Simulation summary

Within r2SCAN+rVV10, the reaction SiH3* → SiH2* + H* (decomposition of an adsorbed fragment; the group's H moves to a surface Ga atom that is two bonds from its site, and its Si atom bonds to a surface P atom that is three or more bonds from its site) at two bonded surface atoms (Ga-SiH3 and P-H) on otherwise clean GaP(110) surface (1.25 nm² supercell) (remark: not checked against measurements) is found to have an energy of reaction of -0.04 eV and a reaction energy (to the product, at the best site found) of -0.20 eV. The etch step (*Ge)(*Si)(*SiCl)GeCl + Cl(g) → (*Ge)(*SiCl)GeCl2 + *Si• (Cl• breaking the Ge-Si back bond, from the Ge side) on 2×1-reconstructed Si0.5Ge0.5(100) surface, one Cl per dimer atom (at a site where one Ge atom starts bonded to Cl at 2.16, Si at 2.41, Si at 2.47, Ge at 2.44 Å, 1.22 nm² cell) was studied in rev-vdW-DF2//r2SCAN+rVV10 (remark: not checked against measurements; its electronic state is in doubt; one random arrangement of the alloy; other bonds change too; without the halogen atom's spin-orbit coupling), where its product energy with respect to the separated reactants equals -1.33 eV. The etch step (*Ge)2GeH2 → the surface without it + GeH2(g) (GeH2 leaving; once the site has reacted with 1 H2) on Ge(111) surface with each topmost Ge atom bonded to one H atom (1.25 nm² surface cell) was studied in HSE06-D3(BJ)//r2SCAN+rVV10 (remark: r2SCAN+rVV10 missed its lab check on desorption; includes the relief of any strain from the step before), where its energy change on reaction to the separated products equals 3.63 eV. The ligand transfer F* + Hacac → acac* + HF, which hands acac to a top Ga atom (originally bonded to 5 F) on amorphous GaF3 (1.39 nm² cell) was studied in rev-vdW-DF2//r2SCAN+rVV10 (remark: not checked against measurements; one site of one small amorphous model; other bonds change too; the product has a lower form), where its reaction energy at infinite separation of both reactants and products equals 0.09 eV and its product desorption energy equals 1.01 eV. Within rev-vdW-DF2//r2SCAN+rVV10, the etch step (*O)SiF3 + CF2(g) → SiF3-CF2-*O (CF2 inserting into the Si-O back bond; once the site has reacted with 2 HF) on a-SiO2 with a surface fluorine concentration of 4.1 at./nm² (Si site with starting neighbours F 1.56 Å, F 1.57 Å, F 1.57 Å, O 1.60 Å, the 1.60 Å bond being cleaved, cell area 1.45 nm²) (remark: not checked against measurements; an adsorbed atom ends beneath the surface; one patch of a glass that a learned potential made; one site of one small amorphous model; the surface is metastable, as it has a lower form) is found to have a reaction energy from separated reactants to product at the most favorable site found of -1.09 eV. Within r2SCAN+rVV10//rev-vdW-DF2, adsorbed CHCHCHCC splitting into adsorbed CHCHCH and C2 on the η2-CuAl(001) slab (Al/Cu-terminated, axes b < c < a) (remark: not checked against measurements; the surface itself rearranges) is found to have a reaction energy relative to isolated adsorbed species, without coadsorbate interactions of 0.12 eV. Within RPBE//rev-vdW-DF2, conversion of surface-bound cyclo[C(CHO)CHCHCHCH] to cyclo[C(CO)CHCHCHCH] by O adatoms, with OH* as co-product, on Ir(100) (remark: not checked against measurements) is found to have a reaction energy relative to isolated adsorbed species, without coadsorbate interactions of -0.44 eV. CH3CH2OH* dissociation to CH2CH2OH* and H* on the Ru(0001) surface at a Cp precoverage of 1.9 nm⁻² (surface cell area 1.59 nm²) was studied in rev-vdW-DF2 (remark: not checked against measurements), where its reaction energy relative to isolated adsorbed species, without coadsorbate interactions equals -0.22 eV. The reaction W-O + H2O → W-OH + H-O of one molecule with one W-O bond in glassy WO3 (single typical site: bond length 1.94 Å, W under attack with 6 O neighbors, departing O with 2 W neighbors and a bond angle of 121°) was studied in r2SCAN on r2SCAN+rVV10 geometries (remark: the same calculation in r2SCAN+rVV10 missed its lab check on reaction energies; a learned potential made the glass; other bonds change too; its cells are open ones, with large voids; the search is unsure in glasses with a metal), where its reaction energy ΔE referenced to the isolated molecule and the bare glass, negative if favorable equals 0.39 eV. Within r2SCAN+rVV10//rev-vdW-DF2, the elementary step SiH3Cl* → SiH2Cl* + H* on the Si-terminated (10-12) surface of TaSi2 at a preadsorbed Si coverage of 11.8 nm⁻² (surface cell area 1.53 nm²) (remark: not checked against measurements) is found to have a reaction energy relative to isolated adsorbed species, without coadsorbate interactions of -1.33 eV. the reaction cyclo[C(O)CHCH2CHCHCHCHCH]* + O* → cyclo[C(O)CCH2CHCHCHCHCH]* + OH* on Rh(100) was studied in r2SCAN+rVV10//rev-vdW-DF2 (remark: not checked against measurements), where its reaction energy relative to isolated adsorbed species, without coadsorbate interactions equals 0.51 eV. Within RPBE//rev-vdW-DF2, the step cyclo[CH(SiI2)CHCHCHCH]* → (C5H5)* + SiI2* on Si/Ti-terminated C54-TiSi2(131) (axes a < b < c) (remark: not checked against measurements) is found to have a reaction energy relative to isolated adsorbed species, without coadsorbate interactions of -1.07 eV. Within r2SCAN+rVV10, the reaction Sn-O + HCl → Sn-Cl + H-O of one molecule with one Sn-O bond in glassy SnO2 (one site picked for a low-lying product, d(Sn–O) = 1.97 Å, ∠Sn–O–Sn = 142°, attacked Sn bound to 5 O, leaving O to 2 Sn) (remark: this method missed its lab check on reaction energies; a learned potential made the glass; other bonds change too; the search is unsure in glasses with a metal; the molecule falls apart with no barrier; the attacked bond doesn't fully break) is found to have a reaction energy ΔE referenced to the isolated molecule and the bare glass, negative if favorable of -0.51 eV. the reaction SiH2SiH2* → 2 SiH2* on Ni-terminated δ-Ni2Si(100) (axes b < a < c) precovered with 2.9 PF3 per nm² (surface cell area 1.05 nm²) was studied in optB88-vdW//rev-vdW-DF2 (remark: not checked against measurements; the layer rearranges into a higher form than its reference, and a lower one may exist), where its reaction energy relative to isolated adsorbed species, without coadsorbate interactions equals 0.31 eV. Within r2SCAN+rVV10//rev-vdW-DF2, the reaction ZrCpCl2* → ZrCpCl* + Cl* on Al-terminated D023-ZrAl3(110) (remark: this method puts whole depositions too far uphill) is found to have a reaction energy relative to isolated adsorbed species, without coadsorbate interactions of -0.21 eV. The etch step *Ga + *AsH + HF(g) + NH3(g) → *Ga-F + *AsH-H + NH3(g) (HF splitting its H-F bond over Ga and AsH, with NH3 as the proton's relay) on GaAs(110), with one OH on each top Ga and one H on each top As (1.35 nm² cell) was studied in r2SCAN+rVV10 (remark: not checked against measurements; an adsorbed atom ends beneath the surface; the surface is metastable, as it has a lower form), where its ΔE_rxn (separated reactants → separated products, most favourable site found) equals -0.24 eV. the reaction Hf(cyclo[CCHCHCHCH])Cp(NH)* → HfCp(NH)* + cyclo[CCHCHCHCH]* on Hf/N-terminated HfN(100) was studied in rev-vdW-DF2 (remark: this method puts whole depositions too far uphill), where its reaction energy relative to isolated adsorbed species, without coadsorbate interactions equals 1.03 eV. The reaction O-H* + NbCl5 → O-NbCl4* + HCl (first ligand exchange) on hydroxylated monoclinic HfO2(-111), with 2.3 terminal OH and 2.3 bridging OH per nm² (1.31 nm² cell) was studied in rev-vdW-DF2//r2SCAN+rVV10 (remark: not checked against measurements), where its ΔE_rxn (separated reactants → separated products, best site found) equals -1.81 eV. Within RPBE//rev-vdW-DF2, the reaction Ni(CH3NC(CH3)NCH2)* → Ni* + CH3NC(CH3)NCH2* on Al-terminated NiAl(100) (remark: this method puts whole depositions too far uphill) is found to have a reaction energy relative to isolated adsorbed species, without coadsorbate interactions of -0.46 eV. Within RPBE//rev-vdW-DF2, decomposition of adsorbed CH2OH to adsorbed CH2 and adsorbed OH on Al/Ru-terminated RuAl(110) (remark: not checked against measurements) is found to have a reaction energy relative to isolated adsorbed species, without coadsorbate interactions of -0.95 eV. the reaction AlH(iPr-amd)* → Al(iPr-amd)* + H* on Al/Cu-terminated θ-CuAl2(101) (iPr-amd: N,N'-diisopropylacetamidinate) was studied in r2SCAN+rVV10//rev-vdW-DF2 (remark: this method puts whole depositions too far uphill), where its reaction energy relative to isolated adsorbed species, without coadsorbate interactions equals -0.13 eV. The etch step *OH + *OH → *O + H2O(g) (H2O forming from OH and a neighbouring OH; once the site has reacted with 2 HF) on clean NiO(100) (1.38 nm² surface cell) was studied in HSE06-D3(BJ)//r2SCAN+rVV10 (remark: not checked against measurements; no Hubbard U; the initial surface may have a lower form; the reference surface relaxed to a lower form), where its ΔE to the separated products equals 1.21 eV. the reaction SiH2I2* → SiH2I* + I* on Si-terminated PtSi(011) (axes b < a < c) precovered with 3.8 CH3 per nm² (1.58 nm² cell) was studied in rev-vdW-DF2 (remark: not checked against measurements), where its reaction energy relative to isolated adsorbed species, without coadsorbate interactions equals -1.58 eV. the reaction Ni(Me-amd)* + H* → Ni* + HMe-amd* on Al-terminated Ni2Al3(10-11) (HMe-amd: N,N'-dimethylacetamidine, Me-amd: N,N'-dimethylacetamidinate) was studied in rev-vdW-DF2 (remark: this method puts whole depositions too far uphill), where its reaction energy relative to isolated adsorbed species, without coadsorbate interactions equals 0.29 eV. The reaction Si2H6(g) → SiH3* + SiH3* (dissociative adsorption; SiH3 goes to the N atom and SiH3 to the Ga atom) at two bonded surface atoms (bare Ga and bare N) on pristine (11-20) facet of GaN (1.14 nm² supercell) was studied in rev-vdW-DF2//r2SCAN+rVV10 (remark: not checked against measurements), where its energy change on forming the product from the separated reactants equals -2.12 eV. N2H4* → 2 NH2* on Cl-precovered Mo(321) (7.2 Cl/nm²) (surface cell area 1.11 nm²) was studied in optB88-vdW//rev-vdW-DF2 (remark: not checked against measurements), where its reaction energy relative to isolated adsorbed species, without coadsorbate interactions equals -2.65 eV. The reaction H* + H* → H2(g) (recombinative desorption) at two bonded surface atoms (In-H and N-H) on otherwise bare GaN(10-10) (1.32 nm² surface cell) was studied in ωB97M-V//r2SCAN+rVV10 (remark: not checked against measurements), where its reaction energy including product desorption equals 2.47 eV. the CHCHCHCHC* + O* → CCHCHCHC* + OH* step on the (111) surface of Pt was studied in rev-vdW-DF2 (remark: not checked against measurements), where its reaction energy relative to isolated adsorbed species, without coadsorbate interactions equals -0.13 eV. Within rev-vdW-DF2 on r2SCAN+rVV10 geometries, the reaction Al-O + NH3 → Al-NH2 + H-O of one molecule with one Al-O bond in glassy LaAlO3 (for cleavage of one typical Al–O bond of length 1.76 Å, Al center bound to 4 O, departing O bound to 2 Al and 1 La, angles at O of 120° and 134° to the bond) (remark: the same calculation in r2SCAN+rVV10 missed its lab check on reaction energies; a learned potential made the glass; other bonds change too; the search is unsure in glasses with a metal; the attacked bond doesn't fully break) is found to have a reaction energy ΔE referenced to the isolated molecule and the bare glass, negative if favorable of 1.36 eV. the reaction SiH* → H* + Si* on Si-terminated Mo3Si(110) precovered with 17.7 F per nm² (surface cell area 1.35 nm²) was studied in r2SCAN+rVV10//rev-vdW-DF2 (remark: not checked against measurements; the surface itself rearranges; the layer rearranges into a higher form than its reference, and a lower one may exist; an adsorbed state may be short-lived), where its reaction energy relative to isolated adsorbed species, without coadsorbate interactions equals 0.81 eV. Si3H8* → SiH3SiH2* + SiH3* over CoSi(100) terminated by Co and Si, cyclopentadienyl precoverage 1.9 nm⁻² (surface cell area 1.56 nm²) was studied in r2SCAN+rVV10//rev-vdW-DF2 (remark: not checked against measurements; an adsorbate has partly split; an adsorbed state may be short-lived; it may split as it lands; the slab's lower magnetic state isn't used), where its reaction energy relative to isolated adsorbed species, without coadsorbate interactions equals -0.86 eV. the reaction SiH2Cl2* → SiH2Cl* + Cl* on Si-terminated CoSi2(111) precovered with 1.8 PF3 per nm² (1.12 nm² cell) was studied in r2SCAN+rVV10//rev-vdW-DF2 (remark: not checked against measurements), where its reaction energy relative to isolated adsorbed species, without coadsorbate interactions equals -0.73 eV.